DFT results

Crystal & Theory & Barrier height for holes going from the film to the substrate [eV] & Barrier height for electrons going from the substrate to the film [eV] \\
\hline
Fm-3m SrO(100) on I23 Bi12GeO20(100) & r2SCAN+rVV10 with HSE06 band edges & 0.341 & 1.74 \\
Fm-3m RbF(100) on Fddd SrN6(011) & r2SCAN+rVV10 with HSE06 band edges & -1.37 & 1.46 \\
Fm-3m PbF2(110) on F-43m InAs(110) & r2SCAN+rVV10 with HSE06 band edges & -3.07 & 2.06 \\
MnF$_2$(100) [P4$_2$/mnm] with a PbF$_2$(110) [Fm-3m] overlayer & r2SCAN+rVV10 with HSE06 band edges & -1.04 & -0.429 \\
Ta$_3$N$_5$(110) [Cmcm] with a ZnGeN$_2$(010) [Pna2$_1$] overlayer & r2SCAN+rVV10 with HSE06 band edges & -0.282 & 0.748 \\
TaBO$_4$(100) [I4$_1$/amd] with a GaN(10-10) [P6$_3$mc] overlayer, fit 2 & r2SCAN+rVV10 with HSE06 band edges & 2.07 & -0.0203 \\
ScN(100) [Fm-3m] with a SrO(100) [Fm-3m] overlayer & r2SCAN+rVV10 with HSE06 band edges & -1.68 & 2.17 \\
P-6c2 BaTiSi3O9(0001) on P63/mmc MoS2(0001) & r2SCAN+rVV10 with HSE06 band edges & -2.28 & 1.34 \\
MgTe$_2$O$_5$(010) [Pbcn] with a CaSO$_4$(100) [Cmcm] overlayer & r2SCAN+rVV10 with HSE06 band edges & -2.34 & 2.60 \\
CuGaSe$_2$(101) [I-42d] with a ThO$_2$(110) [Fm-3m] overlayer, fit 2 & r2SCAN+rVV10 with HSE06 band edges & -2.00 & 2.67 \\
Si(111) [Fd-3m] with a SnO$_2$(110) [P4$_2$/mnm] overlayer, fit 4 & r2SCAN+rVV10 with HSE06 band edges & -2.66 & -0.920 \\
P-3m1 MgCl2(0001) on P63/mmc LaSeF(0001) & r2SCAN+rVV10 with HSE06 band edges & -4.45 & 0.101 \\